Relaxed structures from a DFT study of SiH2(NHtBu)2 adsorbed on W(110), with half a layer of O in threefold hollows (2×1)

They can include metastable forms and reference structures, such as a clean host or a free molecule. Learned potentials proposed many of the starting structures, and made any amorphous part.

A slab (C8H22N2O12SiW96), relaxed in rev-vdW-DF2 with the first 48 atoms held:
141
Lattice="13.8253 0 0 -4.0021 12.3486 0 0 0 32.1056" pbc="T T F"
W 4.73 0.515 5.017
W 11.642 0.515 5.017
W 0.364 1.543 5.017
W 7.277 1.543 5.017
W 2.911 2.573 5.017
W 9.823 2.573 5.017
W 5.457 3.602 5.017
W 12.37 3.602 5.017
W 1.092 4.63 5.017
W 8.004 4.63 5.017
W 3.638 5.66 5.017
W 10.551 5.66 5.017
W -0.727 6.689 5.017
W 6.185 6.689 5.017
W 1.819 7.717 5.017
W 8.732 7.717 5.017
W -2.546 8.747 5.017
W 4.365 8.747 5.017
W 0 9.776 5.017
W 6.913 9.776 5.017
W 2.546 10.806 5.017
W 9.459 10.806 5.017
W -1.819 11.834 5.017
W 5.094 11.834 5.017
W 0 0 7.259
W 6.913 0 7.259
W 2.546 1.029 7.259
W 9.459 1.029 7.259
W 5.094 2.058 7.259
W 12.007 2.058 7.259
W 0.727 3.087 7.259
W 7.64 3.087 7.259
W 3.275 4.117 7.259
W 10.188 4.117 7.259
W -1.092 5.145 7.259
W 5.821 5.145 7.259
W 1.455 6.174 7.259
W 8.367 6.174 7.259
W 4.002 7.204 7.259
W 10.915 7.204 7.259
W -0.364 8.232 7.259
W 6.548 8.232 7.259
W 2.183 9.262 7.259
W 9.096 9.262 7.259
W -2.183 10.291 7.259
W 4.73 10.291 7.259
W 0.364 11.319 7.259
W 7.277 11.319 7.259
W 4.71 0.526 9.481
W 11.624 0.516 9.488
W 0.35 1.548 9.529
W 7.262 1.548 9.527
W 2.892 2.579 9.484
W 9.803 2.576 9.487
W 5.442 3.61 9.527
W 12.356 3.602 9.524
W 1.073 4.636 9.485
W 7.983 4.635 9.49
W 3.623 5.667 9.53
W 10.538 5.662 9.525
W -0.742 6.693 9.488
W 6.166 6.694 9.489
W 1.793 7.729 9.539
W 8.722 7.724 9.529
W 4.346 8.75 9.488
W -2.558 8.753 9.496
W -0.012 9.787 9.534
W 6.898 9.78 9.529
W 2.526 10.809 9.486
W 9.442 10.807 9.488
W -1.834 11.84 9.531
W 5.08 11.838 9.527
W 6.787 0.05 11.695
W 13.704 0.043 11.701
W 2.575 1.021 11.736
W 9.481 1.009 11.744
W 4.973 2.109 11.693
W 11.881 2.1 11.7
W 0.756 3.072 11.742
W 7.658 3.068 11.743
W 3.15 4.164 11.701
W 10.056 4.151 11.697
W -1.074 5.112 11.729
W 5.839 5.132 11.748
W 1.33 6.213 11.702
W 8.233 6.214 11.699
W 4.02 7.19 11.745
W 10.912 7.17 11.724
W 6.42 8.278 11.701
W 2.196 9.246 11.744
W 9.112 9.24 11.738
W -2.32 10.334 11.707
W 4.598 10.336 11.698
W 0.389 11.296 11.732
W 7.299 11.301 11.743
W -0.493 8.229 11.758
O 7.827 1.347 12.902
O 0.916 1.355 12.896
O -0.901 3.398 12.901
O 6.002 3.41 12.903
O 11.109 5.448 12.897
O 4.18 5.467 12.908
O 2.376 7.526 12.916
O 9.282 7.516 12.902
O 0.593 9.624 12.947
O 7.463 9.579 12.906
O 5.642 11.635 12.9
O -1.234 11.676 12.904
H -1.38 7.76 13.394
H -1.53 10.515 14.548
H 9.656 11.482 14.502
H 1.175 5.642 14.588
Si -1.327 8.21 14.931
N -2.121 9.739 14.868
H 0.961 8.645 15.04
H 9.067 9.1 15.055
H -2.792 12.301 15.281
H -0.392 5.381 15.402
C -3.611 11.585 15.448
H -2.198 7.169 15.521
H 2.838 7.301 15.479
N 0.261 8.083 15.528
C 0.672 5.616 15.568
C -3.09 10.222 15.906
C 9.559 9.248 16.027
H 1.111 4.789 16.148
H 9.531 12.007 16.2
C 0.852 6.954 16.301
H 9.872 8.265 16.407
C 2.346 7.253 16.462
H 8.818 9.656 16.729
H 2.833 6.461 17.049
H 2.495 8.211 16.984
H -1.523 11.058 17.178
C -2.377 10.369 17.26
H -0.899 6.684 17.585
H -1.998 9.398 17.614
C 0.178 6.889 17.679
H -3.068 10.761 18.022
H 0.307 7.841 18.213
H 0.62 6.083 18.284

A slab (C8H22N2O12SiW96), relaxed in vdW-DF2 with the first 48 atoms held:
141
Lattice="14.1464 0 0 -4.095 12.6354 0 0 0 32.8512" pbc="T T F"
W 4.839 0.527 5.133
W 11.913 0.527 5.133
W 0.373 1.579 5.133
W 7.446 1.579 5.133
W 2.978 2.632 5.133
W 10.051 2.632 5.133
W 5.584 3.686 5.133
W 12.657 3.686 5.133
W 1.117 4.738 5.133
W 8.19 4.738 5.133
W 3.722 5.791 5.133
W 10.796 5.791 5.133
W -0.744 6.844 5.133
W 6.329 6.844 5.133
W 1.861 7.897 5.133
W 8.934 7.897 5.133
W -2.606 8.95 5.133
W 4.467 8.95 5.133
W 0 10.003 5.133
W 7.073 10.003 5.133
W 2.605 11.056 5.133
W 9.679 11.056 5.133
W -1.861 12.109 5.133
W 5.212 12.109 5.133
W 0 0 7.427
W 7.073 0 7.427
W 2.606 1.053 7.427
W 9.679 1.053 7.427
W 5.212 2.106 7.427
W 12.285 2.106 7.427
W 0.744 3.159 7.427
W 7.818 3.159 7.427
W 3.351 4.212 7.427
W 10.424 4.212 7.427
W -1.117 5.264 7.427
W 5.956 5.264 7.427
W 1.489 6.318 7.427
W 8.562 6.318 7.427
W 4.095 7.371 7.427
W 11.168 7.371 7.427
W -0.373 8.423 7.427
W 6.701 8.423 7.427
W 2.234 9.476 7.427
W 9.307 9.476 7.427
W -2.234 10.53 7.427
W 4.839 10.53 7.427
W 0.373 11.582 7.427
W 7.446 11.582 7.427
W 4.82 0.539 9.701
W 11.894 0.528 9.711
W 2.958 2.639 9.708
W 10.031 2.637 9.711
W 1.098 4.742 9.708
W 8.169 4.742 9.712
W 6.309 6.849 9.711
W -0.76 6.851 9.714
W -2.614 8.956 9.716
W 4.449 8.952 9.709
W 2.587 11.061 9.707
W 9.661 11.059 9.707
W 0.36 1.585 9.755
W 7.434 1.586 9.752
W 5.571 3.694 9.753
W 12.646 3.688 9.752
W 3.708 5.799 9.755
W 10.786 5.795 9.75
W 1.838 7.91 9.763
W 8.925 7.904 9.753
W -0.009 10.014 9.759
W 7.061 10.008 9.755
W -1.873 12.117 9.754
W 5.201 12.114 9.753
W 6.939 0.05 11.965
W 14.015 0.037 11.973
W 2.654 1.038 12.018
W 9.724 1.032 12.024
W 12.149 2.143 11.975
W 5.079 2.151 11.967
W 0.793 3.137 12.024
W 7.858 3.139 12.023
W 10.283 4.243 11.973
W 3.214 4.253 11.976
W -1.078 5.231 12.011
W 5.994 5.246 12.026
W 1.352 6.351 11.97
W 8.414 6.352 11.973
W 11.183 7.328 11.994
W 4.135 7.353 12.023
W -0.521 8.41 12.046
W 6.563 8.465 11.977
W 2.275 9.46 12.017
W 9.348 9.454 12.017
W -2.374 10.568 11.965
W 4.699 10.57 11.971
W 0.422 11.561 12.007
W 7.491 11.561 12.023
O 0.941 1.367 13.181
O 8.017 1.369 13.181
O -0.917 3.468 13.182
O 6.149 3.476 13.182
O 4.283 5.58 13.188
O 11.374 5.577 13.178
O 2.437 7.689 13.191
O 9.507 7.683 13.178
O 7.645 9.791 13.185
O 0.631 9.863 13.215
O -1.268 11.915 13.18
O 5.781 11.895 13.179
H -1.046 8.007 13.944
H -1.425 10.667 14.989
H 1.505 5.903 15.082
H 10.08 11.571 15.069
N -1.929 9.9 15.429
Si -1.09 8.388 15.452
H 1.176 8.939 15.599
H -2.689 12.47 15.72
H 9.626 9.171 15.784
H -0.009 5.573 15.948
H 3.136 7.642 15.918
C -3.471 11.748 15.968
C 1.042 5.849 16.07
H -1.91 7.329 16.057
N 0.513 8.323 16.059
C -2.872 10.423 16.491
H 1.534 5.05 16.63
C 10.134 9.404 16.723
H 10.025 12.193 16.724
C 1.193 7.205 16.81
C 2.69 7.569 16.914
H 10.502 8.472 17.155
H 2.82 8.523 17.43
H 9.403 9.825 17.417
H 3.23 6.801 17.472
H -1.293 11.399 17.649
C -2.104 10.685 17.813
H -0.493 6.862 18.169
C 0.571 7.103 18.224
H -1.668 9.762 18.203
H -2.774 11.093 18.575
H 1.063 6.316 18.802
H 0.683 8.05 18.757

A slab (C8H22N2O12SiW96), relaxed in rev-vdW-DF2 with the first 48 atoms held:
141
Lattice="13.8253 0 0 -4.0021 12.3486 0 0 0 32.1056" pbc="T T F"
W 4.73 0.515 5.017
W 11.642 0.515 5.017
W 0.364 1.543 5.017
W 7.277 1.543 5.017
W 2.911 2.573 5.017
W 9.823 2.573 5.017
W 5.457 3.602 5.017
W 12.37 3.602 5.017
W 1.092 4.63 5.017
W 8.004 4.63 5.017
W 3.638 5.66 5.017
W 10.551 5.66 5.017
W -0.727 6.689 5.017
W 6.185 6.689 5.017
W 1.819 7.717 5.017
W 8.732 7.717 5.017
W -2.546 8.747 5.017
W 4.365 8.747 5.017
W 0 9.776 5.017
W 6.913 9.776 5.017
W 2.546 10.806 5.017
W 9.459 10.806 5.017
W -1.819 11.834 5.017
W 5.094 11.834 5.017
W 0 0 7.259
W 6.913 0 7.259
W 2.546 1.029 7.259
W 9.459 1.029 7.259
W 5.094 2.058 7.259
W 12.007 2.058 7.259
W 0.727 3.087 7.259
W 7.64 3.087 7.259
W 3.275 4.117 7.259
W 10.188 4.117 7.259
W -1.092 5.145 7.259
W 5.821 5.145 7.259
W 1.455 6.174 7.259
W 8.367 6.174 7.259
W 4.002 7.204 7.259
W 10.915 7.204 7.259
W -0.364 8.232 7.259
W 6.548 8.232 7.259
W 2.183 9.262 7.259
W 9.096 9.262 7.259
W -2.183 10.291 7.259
W 4.73 10.291 7.259
W 0.364 11.319 7.259
W 7.277 11.319 7.259
W 4.712 0.519 9.484
W 11.626 0.522 9.502
W 7.262 1.55 9.526
W 0.352 1.551 9.534
W 2.89 2.578 9.484
W 9.804 2.579 9.486
W 5.444 3.608 9.528
W 12.356 3.603 9.544
W 1.068 4.637 9.486
W 7.986 4.636 9.492
W 3.623 5.663 9.528
W 10.537 5.668 9.526
W -0.747 6.697 9.481
W 6.165 6.693 9.487
W 1.804 7.725 9.527
W 8.717 7.723 9.53
W -2.565 8.753 9.489
W 4.345 8.751 9.489
W -0.013 9.782 9.527
W 6.9 9.78 9.523
W 2.527 10.809 9.488
W 9.443 10.807 9.488
W -1.838 11.84 9.53
W 5.078 11.837 9.524
W 13.711 0.029 11.712
W 6.776 0.051 11.698
W 2.558 1.015 11.736
W 9.456 1.009 11.73
W 4.965 2.107 11.698
W 11.826 2.097 11.724
W 0.748 3.074 11.743
W 7.657 3.08 11.743
W 3.133 4.165 11.696
W 10.073 4.163 11.697
W -1.081 5.145 11.723
W 5.84 5.129 11.747
W 1.326 6.228 11.7
W 8.233 6.227 11.705
W 4.021 7.183 11.744
W 10.94 7.185 11.746
W -0.484 8.28 11.702
W 6.42 8.285 11.694
W 2.202 9.247 11.742
W 9.119 9.242 11.749
W -2.309 10.342 11.702
W 4.598 10.344 11.7
W 0.384 11.306 11.741
W 7.271 11.275 11.737
H 12.278 0.412 12.851
O 0.95 1.353 12.917
O 7.82 1.352 12.904
O 5.994 3.404 12.904
O 4.182 5.458 12.902
O 11.107 5.472 12.911
O 2.371 7.528 12.905
O 9.282 7.519 12.902
O 0.542 9.583 12.9
O 7.472 9.555 12.916
O -1.261 11.645 12.904
O 5.639 11.638 12.913
O -0.815 3.474 13.093
H 10.753 2.674 14.417
H 2.983 2.995 14.495
Si -0.917 3.427 14.833
H 1.677 5.157 14.821
H 9.512 0.593 15.028
N 11.556 2.373 14.981
H -1.103 4.847 15.205
H 0.663 1.813 15.335
H 7.855 12.049 15.299
N 0.483 2.797 15.543
C 2.925 2.802 15.579
H 2.924 1.709 15.727
H 9.023 2.111 15.835
C 9.64 1.203 15.933
C 1.684 4.947 15.904
H 3.833 3.212 16.046
C 11.946 0.277 16.232
C 11.112 1.563 16.153
C 1.664 3.44 16.174
H 2.603 5.385 16.319
H 13.008 0.502 16.408
H 0.826 5.459 16.364
H 9.259 0.626 16.788
H 7.593 11.994 17.062
H 10.656 3.292 17.403
C 11.259 2.372 17.451
H 12.309 2.648 17.625
C 1.621 3.186 17.689
H 1.595 2.106 17.9
H 0.725 3.645 18.131
H 2.507 3.613 18.183
H 10.918 1.78 18.314

A slab (C8H22N2O12SiW96), relaxed in vdW-DF2 with the first 48 atoms held:
141
Lattice="14.1464 0 0 -4.095 12.6354 0 0 0 32.8512" pbc="T T F"
W 4.839 0.527 5.133
W 11.913 0.527 5.133
W 0.373 1.579 5.133
W 7.446 1.579 5.133
W 2.978 2.632 5.133
W 10.051 2.632 5.133
W 5.584 3.686 5.133
W 12.657 3.686 5.133
W 1.117 4.738 5.133
W 8.19 4.738 5.133
W 3.722 5.791 5.133
W 10.796 5.791 5.133
W -0.744 6.844 5.133
W 6.329 6.844 5.133
W 1.861 7.897 5.133
W 8.934 7.897 5.133
W -2.606 8.95 5.133
W 4.467 8.95 5.133
W 0 10.003 5.133
W 7.073 10.003 5.133
W 2.605 11.056 5.133
W 9.679 11.056 5.133
W -1.861 12.109 5.133
W 5.212 12.109 5.133
W 0 0 7.427
W 7.073 0 7.427
W 2.606 1.053 7.427
W 9.679 1.053 7.427
W 5.212 2.106 7.427
W 12.285 2.106 7.427
W 0.744 3.159 7.427
W 7.818 3.159 7.427
W 3.351 4.212 7.427
W 10.424 4.212 7.427
W -1.117 5.264 7.427
W 5.956 5.264 7.427
W 1.489 6.318 7.427
W 8.562 6.318 7.427
W 4.095 7.371 7.427
W 11.168 7.371 7.427
W -0.373 8.423 7.427
W 6.701 8.423 7.427
W 2.234 9.476 7.427
W 9.307 9.476 7.427
W -2.234 10.53 7.427
W 4.839 10.53 7.427
W 0.373 11.582 7.427
W 7.446 11.582 7.427
W 4.823 0.53 9.705
W 11.898 0.536 9.726
W 7.432 1.586 9.75
W 2.958 2.637 9.706
W 10.033 2.64 9.707
W 1.093 4.746 9.708
W 8.173 4.744 9.715
W 6.309 6.849 9.709
W -0.765 6.853 9.702
W -2.624 8.957 9.713
W 4.447 8.954 9.712
W 2.585 11.06 9.71
W 9.665 11.058 9.707
W 5.197 12.114 9.746
W 0.36 1.589 9.764
W 5.573 3.692 9.754
W 12.646 3.689 9.775
W 3.709 5.796 9.751
W 10.785 5.801 9.752
W 1.848 7.905 9.752
W 8.922 7.903 9.756
W -0.012 10.01 9.752
W 7.064 10.01 9.752
W -1.88 12.115 9.756
W 6.926 0.046 11.971
W 14.02 0.027 11.988
W 2.64 1.038 12.011
W 9.695 1.028 12.003
W 5.075 2.149 11.974
W 12.086 2.134 12.005
W 7.858 3.15 12.02
W 0.786 3.152 12.024
W 10.306 4.25 11.969
W 3.197 4.259 11.964
W 5.998 5.245 12.025
W -1.087 5.262 12.001
W 1.347 6.371 11.971
W 8.416 6.368 11.979
W 4.135 7.346 12.023
W 11.215 7.351 12.025
W -0.501 8.467 11.977
W 6.562 8.463 11.97
W 2.274 9.46 12.02
W 9.353 9.456 12.027
W -2.374 10.584 11.977
W 4.694 10.576 11.972
W 7.453 11.52 12
W 0.414 11.567 12.018
H 12.651 0.575 13.157
O 0.996 1.382 13.194
O 8.014 1.372 13.183
O 6.142 3.471 13.183
O 4.285 5.571 13.18
O 11.371 5.59 13.193
O 2.434 7.691 13.185
O 9.506 7.684 13.181
O 0.56 9.793 13.18
O 7.649 9.765 13.193
O -1.28 11.906 13.185
O 5.783 11.896 13.186
O -0.804 3.569 13.424
H 11.031 2.967 14.946
H 3.192 2.803 15.138
Si -0.878 3.532 15.173
H 2.06 5.099 15.203
H 9.886 0.653 15.365
N 11.85 2.558 15.392
H 0.741 1.906 15.543
H -1.002 4.945 15.557
H 8.193 12.516 15.645
N 0.546 2.861 15.825
H 9.309 2.118 16.183
C 2.971 2.667 16.2
C 9.963 1.246 16.278
C 1.892 4.948 16.273
H 2.848 1.596 16.39
C 11.424 1.675 16.544
C 12.325 0.419 16.596
C 1.698 3.449 16.601
H 1.031 5.546 16.577
H 13.363 0.683 16.808
H 3.832 3.017 16.773
H 2.767 5.329 16.803
H 9.594 0.639 17.108
H 7.886 12.38 17.384
C 11.503 2.451 17.884
H 10.865 3.338 17.851
H 12.527 2.768 18.092
C 1.435 3.276 18.119
H 1.286 2.222 18.366
H 0.54 3.828 18.419
H 11.171 1.819 18.712
H 2.279 3.651 18.704
